First-principles data

| Crystal | Symmetry | System | Functional | Result |
|---|---|---|---|---|
| 1T-Li2NiO2 | - | - | LAK | net magnetization 0.40 μ_B/atom |
| Sr2Ag2ZrSe2S3 | No. 12 | - | DFT-PBEsol | atomic volume 22.9 Å³ per atom |
| Cd2Hg2SSe3 | No. 6 | V_Se[0] (site 3 of 3), 32-atom cell | hybrid DFT (HSE06) | calculated maximum bandgap in the neighbourhood of the Fermi energy 1.195 eV; calculated E_gap (HOMO-LUMO) 1.195 eV |
| (10-10)-oriented NiAgCu4 surface | No. 164 | 6.7 Å film | hybrid DFT (HSE06) | workfunction 4.32 eV |
| Hf4FeP | No. 124 | Cl_P, 1 in 4 | PET-MAD-S 1.6 (machine-learned potential) | ΔE_sub 1.70 eV |
| SrPbTeO6 | No. 149 | Pb_i[0], 27-atom cell | DFT (r2SCAN) | maximum atomic displacement in the host lattice 1.867 Å |
| Cd3AsI3 | No. 6 | Ge_As, 1 in 4 | PET-OMat-S (machine-learned potential) | ΔE_sub 1.28 eV |
| (11-20)-oriented LaAgPb surface | No. 186 | 4.9 Å film | HISS+SOC | calculated E_g^dir 0.590 eV |
| hP16-WB3 | - | V_W[0] (site 2 of 2), 48-atom cell, B-rich | MACE-MPA-0 (machine-learned potential) | defect formation enthalpy ΔH_f 2.05 eV |
| Mg3ZnO4 | No. 8 | Au_Mg (site 1 of 3), 1 in 12 | DFT (LDA) | net μ_spin per cell 1 Bohr magnetons; maximum local spin moment 0.385 Bohr magnetons |
| Ir5Rh4Co | No. 123 | - | v2-sregTM | DOS near E_F (about ±0.4 eV) 1.196 states/eV per atom; degree of spin polarisation around E_F -1.64 %; maximum local spin moment 1.424 Bohr magnetons |
| (110)-oriented Rb2KOCl surface | No. 63 | 7.9 Å film | hybrid DFT (HSE06) | surface energy γ 0.21 J/m^2 |
| Sr3Cd2P4 | No. 12 | - | DFT (r2SCAN) | unit cell dimension a 16.06 Å; lattice parameter b 4.359 Å; unit-cell parameter c 6.909 Å; mass per unit volume 4.538 g/cm^3; mean nearest-neighbour (NN) spacing 2.701 Å; lattice angle β of the conventional cell 112.3 ° |
| La2Pd3AuSb4 | No. 115 | V_Sb[0] (site 1 of 3), 30-atom cell | DFT (r2SCAN) | mean radial shift ⟨Δr⟩ of the defect's first neighbours (negative if inward) -0.033 Å; maximum atomic displacement in the host lattice 0.147 Å |
| Fr2PdAs | Amm2 | - | DFT-PBEsol | DOS near E_F (about ±0.4 eV) 0.587 states/eV per atom |
| 2H-TaS2 | No. 194 | I_S, 1 in 16 | r2SCAN+D3(BJ) | unit cell dimension a 3.342 Å; unit-cell parameter c 12.40 Å; mean dopant-site bond length (CN = 3) 2.849 Å; volumetric strain based on volume per atom 3.889 % |